harmonic transition-state theory on RPBE//rev-vdW-DF2 gives SiH3CH3* → SiH2CH3* + H* on the Si-terminated Mo3Si(110) surface with 7.4 CH3/nm² preadsorbed (1.35 nm² surface supercell) (remark: the layer has a lower arrangement that the search missed; the layer rearranges into a higher form than its reference, and a lower one may exist; any barrier to entering the layer is left out) a log10 of the reaction probability per collision from the gas (300 °C, if the layer doesn't block it) of -15.9.
harmonic transition-state theory on optB88-vdW//rev-vdW-DF2 gives the reaction Sc(acac)3* → Sc(CH3C(O)CHC(CH2)O)(acac)2* + H* on Al/Sc-terminated Al3Sc(111) precovered with 3.4 C2H5 per nm² (2.03 nm² cell, acac: acetylacetonate) (remark: the same calculation in rev-vdW-DF2 missed its lab check on clean surfaces' barriers; any barrier to entering the layer is left out; may be too fast, as any rise to the separated fragments isn't counted) a log10 of the reaction probability per collision from the gas (300 °C, if the layer doesn't block it) of -1.0.